[DLPNO-CCSD(T)/CBS//B3LYP-D4 plus ωB97M-V/SMD solvation with no outer waters and a literature proton hydration energy] the aqueous equilibrium [NbO(H3SiO4)(OH)2(H2O)2] ⇌ [NbO(H3SiO4)(OH)3(H2O)]⁻ + H⁺, ligand, in any protonation state: silicate (remark: the same calculation in ωB97M-V/SMD missed its lab check; the method's mean absolute error on like measurements is 4.4 log units): pKa (25 °C) = 7.4
[r2SCAN ΔSCF on r2SCAN+rVV10 geometries] W(110) (clean surface), surface W atom (bonded to 10 W, and to C of the adsorbate; 0.1 Å above the adsorbate-free surface's top heavy atom) beside intact adsorbed pyridine, areal coverage of 0.88 per square nanometer (remark: its lab check passed, but had no case like this): Fermi-referenced W 4f7/2 XPS binding energy calibrated to a single measured peak = 31.30 eV, ΔE_B(W 4f7/2) relative to the substrate line = -0.09 eV, initial-state term of ΔE_B(W 4f7/2) relative to the substrate line = 0.05 eV, final-state contribution to the W 4f7/2 core-level shift relative to the substrate peak = -0.14 eV
[ωB97M(2)//PBE0-D3(BJ)] gas-phase reaction Ti(iBu)4 → TiH(iBu)3 + Me2C=CH2 (remark: not checked against measurements): enthalpy change of the reaction at 298 K = 118.6 kJ mol⁻¹
[r²SCAN] β-Ga2O3 (C2/m) with In on 1.67% of the Ga sites (6.3×10²⁰ cm⁻³), periodic array of neutral dopants, site beside 6 O, at the undoped r2SCAN lattice, no spin-orbit coupling (remark: the same calculation in HSE06 missed its lab check): calculated doping-induced change in the separation of the host-like conduction and valence band edges = 0.012 eV
[r2SCAN+rVV10] hydroxyl-terminated α-Al2O3(0001) (15.3 μ-OH/nm²), band of the antisymmetric Mo-F stretch of F bonded to Mo (mixed with the bend of OH bonded to two Al; 2 modes per cell) at the reacting site before the step O-H* + O-MoF5* → (O)2MoF4* + HF (earlier: MoF6 binds at O-H and loses F as HF), supercell cross-section 1.4 nm² (remark: less sure, as it couples to atoms that were held): weight of the assigned motion in the band = 60 %
[PBEsol + dilute-defect thermodynamics] ScAl in Pm-3m, Al vacancy (remark: not checked against measurements): low-temperature effective formation energy at exact stoichiometry = 1.00 eV
[LAK on r2SCAN geometries] amorphous In-Zn oxide (In:Zn = 1:1), O atom (bonded to 2 In and 2 Zn; 3.89 Å from the defect) at an O vacancy holding two H (charge 0; as two H on metals; the missing O was bonded to 4 In; nearest metals In at 2.1 Å, In at 2.2 Å, In at 2.2 Å, In at 2.3 Å and Zn at 3.5 Å) (remark: such values missed their lab check; a learned potential made the glass): ¹⁷O quadrupolar coupling constant C_Q = 1.80 MHz
[ωB97M(2)//PBE0-D3(BJ)] gas-phase reaction CH3N(CH3)CH2CHNCH3 → HN(CH3)2 + CH3NCCH2 (remark: not checked against measurements): molar reaction enthalpy at 298 K = 100.1 kJ mol⁻¹
[LAK on r2SCAN geometries] low-density a-InGaZnO4 (ρ = 5.24 g/cm³), Ga atom (bonded to 5 O; to 4 O without the defect; 2.84 Å from the defect) at an O vacancy (charge +2; the missing O was bonded to 1 In, 1 Ga and 1 Zn; nearest metals In at 2.2 Å, Zn at 2.2 Å, Ga at 2.8 Å, Zn at 3.1 Å and In at 3.5 Å) (remark: such values missed their lab check; a learned potential made the glass; includes a lasting rearrangement of the glass): ⁷¹Ga quadrupolar coupling constant C_Q = -20.7 MHz
[HSE06] YAl3N4 in Cm, interstitial P, an ordered alloy (remark: this charge state isn't settled): P–N nearest-neighbour bond length for charge -1 = 1.67 Å
[r²SCAN] wurtzite Al0.67Sc0.33N with Ca on 4.17% of the cation sites and Ti on 4.17% of the cation sites, stress-free, one quasi-random Al28Sc16Ti2Ca2N48 cell: static dielectric constant in the c-plane, strain-clamped = 9.99, ε_zz (static, z ∥ c) at constant strain = 13.68
[optB88-vdW//r2SCAN+rVV10] bare Co(0001) slab, reaction Hf(NMe2)4 → C8H23HfN4* + H* (by C-H scission; Hf(NMe2)4 = tetrakis(dimethylamido)hafnium) at a full inhibitor layer of acetylacetone (enol) (bound by Hacac → C5H7O2* + ½ H2; 2.7 per nm²), simulation cell cross-section 1.47 nm² (remark: not checked against measurements; a product has no bond to the surface, and might desorb; the inhibitors move aside, over an unknown barrier): final-state energy with products adsorbed, relative to reactants at infinite separation = 0.25 eV
[optB88-vdW//rev-vdW-DF2] the reaction CH3CH2CH2CH2* → CH3CH2CH2CH* + H* on Si-terminated Mo3Si(110) (remark: not checked against measurements): reaction energy at infinite separation of the adsorbed species = 0.82 eV
[HSE06] O vacancy with added H near the amorphous Al2O3/amorphous InGaZn4O7 interface, 2.2 Å into the a-InGaZn4O7 from interface 1 (remark: one site in one model; the passivant doesn't stay bonded at the defect; this method missed its lab check): isotropic hyperfine coupling constant A_iso of the 67Zn nucleus with the most spin density, charge state +2 = 144.0 MHz
[PBEsol ΔSCF on r2SCAN+rVV10 geometries] amorphous SiO2 with 4.1 F per nm², C atom (in CH3; bonded to 3 H, and to Si of the surface) of reacted AlMe2Cl (split into CH3AlCl (on O) and CH3 (on Si)), coverage 0.69 per nm² (remark: its lab check passed, but had no case like this; one small patch, and a learned potential made the glass; the surface is metastable, as it has a lower form; other products may be lower): C 1s binding energy (referenced to the vacuum level of the adsorbate-free surface, calibrated to one measured line) = 290.55 eV
[PBE0-D3(BJ)//ωB97X-D3(BJ)] the gas-phase ion-pair formation e⁻ + PtMe2(cod) → PtMe2⁻ + cod⁺ + e⁻, cod: 1,5-cyclooctadiene (remark: not checked against measurements): thermodynamic energy threshold E_thr at 0 K = 10.06 eV
[HSE06] Zn/Ti co-substituted wurtzite GaN with cation-site fractions of 8.33% Zn and 8.33% Ti, single-domain, fully relaxed Ga40Zn4Ti4N48 supercell, one special quasi-random structure (remark: not checked against measurements): piezoelectric coefficient e33 = 0.85 C/m², piezoelectric coefficient e31 = -0.38 C/m², piezoelectric coefficient e15 = -0.23 C/m², piezoelectric stress constant e31,f of a clamped thin film = -0.63 C/m²
[r2SCAN+rVV10] AlOF (amorphous), reaction Al(hfac)* + F* + Hhfac(g) → Al(hfac)2* + HF(g) at a top Al atom (originally bonded to 4 F and 2 O), reconstructed surface, 1.39 nm² cell (remark: not checked against measurements; a state may be metastable; one site of one small amorphous model): ΔE_rxn for the ligand-uptake step = 0.60 eV
[ωB97M-V//ωB97X-D3(BJ)] gas-phase reaction MoCp2 + HOSiH2OSiH2OH → MoH(OSiH2OSiH2OH)Cp2, second reactant: a molecular model of a pair of neighbouring silanols; surface modeled: silica (remark: not checked against measurements): ΔH of reaction at 298 K = -122.0 kJ mol⁻¹, free enthalpy of reaction Δ_rG at 100 °C and 1 bar = -37.6 kJ mol⁻¹, free enthalpy of reaction Δ_rG at 200 °C and 1 bar = -14.7 kJ mol⁻¹, free enthalpy of reaction Δ_rG at 300 °C and 1 bar = 8.1 kJ mol⁻¹, free enthalpy of reaction Δ_rG at 400 °C and 1 bar = 30.9 kJ mol⁻¹
[ωB97M-V/C-PCM//B3LYP-D4] wet-chemical oxidation of the Ga-As bond in GaAs (Ga(OH)2(H2O)-AsH2 cluster) by aqueous H2O2 containing H3O⁺, 3 additional explicit water molecules, 1 M preassociated etchant, stepwise oxidation (remark: this method missed its lab check; B3LYP-D4 and ωB97M-V disagree, so the saddle may be misplaced; probably too high, as this functional overestimates saddles with a long O-O bond; the metal has fewer neighbors than in many solids, so may react far more easily than its film; the metal may hold too few waters; ωB97M-V's barriers on metals are below measured ones): Gibbs free energy barrier at 25 °C (largest rise from the reactants or any preceding minimum) = 134.9 kJ mol⁻¹, log10 of the Eyring rate constant per bond (s⁻¹) at 25 °C and 1 M preassociated etchant = -10.8
[rev-vdW-DF2] unmodified gold (111), ordered monolayer of the thiol C8H18S (R-SH → RS* + ½ H2, R = octyl), surface density 3.92 molecules per nm², 2 in each cell (remark: not checked against measurements; without the herringbone reconstruction): work function of the surface without the monolayer = 5.49 eV
[HSE06-D3(BJ)//r2SCAN+rVV10] dimer-reconstructed Ge(100)-(2×1) surface with each dimer atom capped by one Cl, etch step (*Ge)GeCl3 + Cl(g) → *Ge• + GeCl4(g) (Cl• breaking the last Ge-Ge back bond; once the site has reacted with 2 Cl2), 1.28 nm^2 surface supercell (remark: this method missed its lab check on barriers; includes the strain of a crowded layer; semilocal DFT tends to lower or remove radicals' barriers; without the halogen atom's spin-orbit coupling): saddle-point energy relative to the separated reactants = 0.16 eV
[optB88-vdW//rev-vdW-DF2] AlH2(acac) surface species on the (110) facet of Mo, acac: acetylacetonate (remark: the same calculation in rev-vdW-DF2 missed its lab check; some starts fell apart, so it may be short-lived): adsorption energy E_ads (negative = bound) = -3.39 eV, formation energy taking Al(s), CH4(g), H2O(g) and H2(g) as the reference states = 0.50 eV
[r2SCAN on r2SCAN+rVV10 geometries] hydroxylated anatase TiO2(001), with 4.7 terminal OH per nm², C atom (in C9H21O3Ti; bonded to 3 H and C; one of 6 alike) of the adsorbed product of the step O-H* + Ti(OiPr)4 → O-Ti(OiPr)3* + iPrOH, coverage 0.78 per nm² (remark: the real surface's full reconstruction is left out; the product may have lower forms): net Bader charge of the carbon atom in the ground state = -0.06 e, Bader charge of C with the core hole (hole charge included) = -1.11 e, number of electrons gained by the adsorbate on core-hole formation from Bader analysis, which overestimates the charge transfer = 0.11, spread of the C 1s initial-state shifts across like atoms (highest minus lowest) = 0.26 eV
[PBE0-D3(BJ)] gaseous PH2(NH2): dipole moment of the molecule, μ = 1.60 D, HOMO eigenvalue = -7.28 eV, calculated ΔE_HOMO-LUMO = 6.81 eV, E_ZPE = 115.2 kJ mol⁻¹, molar entropy under standard conditions of pressure, 298 K = 259 J/(mol K), wavenumber of the strongest IR-active mode in the harmonic approximation = 473 cm-1
[r²SCAN] N-substituted 3C-SiC (F-43m) at a doping level of 3.0×10²¹ atoms/cm³ (6.25% of Si lattice positions), periodic impurity array (q = 0), undoped r2SCAN latt. params., site sym. 3m (remark: not checked against measurements): average N nearest-neighbor distance = 1.806 Å, shortest bond length around N = 1.606 Å, maximum nearest-neighbour distance of N = 2.408 Å, displacement of the N atom from its ideal lattice site = 0.33 Å, total spin moment per impurity = 1 Bohr magnetons, mean NN distance d_NN of the replaced atom (undoped host) = 1.887 Å
[LC-ωPBE-D3(BJ)/SMD//B3LYP-D4] Si-Cl bond cleavage in SiH(SiH3)2-Cl (cluster model of halogen-etched Si) by aqueous HF2⁻, 3 additional explicit water molecules, 1 M etchant, associative mechanism (remark: this method missed its lab check): G(reactant complex) − G(separated reactants) at 25 °C = 24.8 kJ mol⁻¹, G(adduct intermediate) − G(separated reactants) at 25 °C = 2.5 kJ mol⁻¹, ΔG of the product complex vs. separated reactants (25 °C) = -17.2 kJ mol⁻¹
[PBEsol ΔSCF on r2SCAN+rVV10 geometries] TiN(111) with a mixed O/OH termination (O:OH = 2:1) filling all sites of the next N layer, N atom (in C6H16N, which has no bond to the surface; bonded to H and 3 C; donating an H bond to O) of reacted NEt3 (turned into C6H16N (with H from the slab, with no bond to the surface)), areal coverage of 1.08 per square nanometer (remark: its lab check passed, but had no case like this; an idealized termination; other products may be lower; the hole is probably overscreened in this small cell; a charge-transfer final state, so the main line may lie higher): Fermi-referenced N 1s XPS binding energy calibrated to a single measured peak = 402.71 eV, ΔE_B(N 1s) relative to the substrate line = 5.27 eV
[r2SCAN+rVV10] amorphous Ta2O5 with 4.7 OH per 100 Å² of surface, reaction Ru(EtCp)2 → Ru(EtCp)* + EtCp* (Ru(EtCp)2 = bis(ethylcyclopentadienyl)ruthenium), simulation cell cross-section 1.27 nm² (remark: one patch of a glass that a learned potential made; the slab has a lower form): newly formed Ru-O bond length in the product = 2.15 Å, newly formed C-Ta bond length in the product = 2.46 Å
[r2SCAN+rVV10] tetragonal (P42/nmc) Hf0.5Zr0.5O2 with Ca on 3.12% of the cation sites and compensating vacancies on 1.56% of the O sites, clamped to the polar phase's (001) plane at -3% biaxial strain, in its own lowest orientation, one quasi-random Zr16Hf15CaO63 cell (remark: not checked against measurements): calculated band-gap energy (counting any defect levels) = 4.35 eV
[harmonic transition-state theory on r2SCAN+rVV10//rev-vdW-DF2] NH* → H* + N* on Si-terminated tetragonal WSi2(112) (remark: the same calculation in rev-vdW-DF2 missed its lab check on barriers; the surface itself rearranges): 200 °C forward rate constant, log10(k/s⁻¹) = 0.5, 300 °C forward rate constant, log10(k/s⁻¹) = 2.8, 400 °C forward rate constant, log10(k/s⁻¹) = 4.4, log10 of the reverse reaction rate per site in s⁻¹ at unit coverages and 300 °C = 0.3
[ωB97M-V//r2SCAN+rVV10] (100)-oriented β-ZrF4 surface, reaction Zr(C2H5)* + F* + C2H6(g) → Zr(C2H5)2* + HF(g) at a top Zr atom (originally bonded to 6 F), 1.54 nm^2 surface supercell (remark: not checked against measurements): ΔE_rxn for the ligand-uptake step = 2.71 eV